DFT results

crystal, space group, case, functional, remark, result, observed
Ag2CuAl, P3m1, -, DFT-PBEsol, -, θD from the mean sound velocity 287.2 K, -
AlBP2, R3m, "+1.6% strain along [0001], no Poisson relaxation", DFT-PBEsol, -, min. optical phonon freq. at Γ (imag. as negative) 135.2 cm^-1, -
TaNbC2, P4/mmm, -, r²SCAN+SOC, -, DOS near EF (about ±0.2 eV) 0.325 states/eV per atom; average band velocity magnitude at EF 8.916 10⁵ m/s, -
CsCl-type RuGa, -, cell parameters taken from RuAl, AM05, -, DOS near EF (about ±0.2 eV) 0.865 states/eV per atom; average band velocity magnitude at EF 4.911 10⁵ m/s, -
Sn3Si5, P-43m, -, LAK, doubtful: it includes the strain energy of another functional's geometry, alloy formation energy referenced to the Fd-3m phases of tin and silicon 182.6 meV/atom, -
cubic BP, -, -, PET-OMAD-S (machine-learned potential), -, aggregate compressional wave velocity VP 10.60 km/s; isotropic aggregate VS 6.673 km/s; θD from the mean sound velocity 967.8 K, Debye temperature 985 K
LaYO3, P-6m2, -, DFT-PBEsol, -, GH 37.31 GPa; E_Hill 100.2 GPa; elastic modulus C11 137.4 GPa; elastic modulus C12 89.84 GPa; elastic modulus C13 53.07 GPa, -
Ti2PtAl, I4/mmm, -, DFT-PBE, doubtful: it includes the strain energy of another functional's geometry, enthalpy of formation -0.7 eV atom⁻¹, -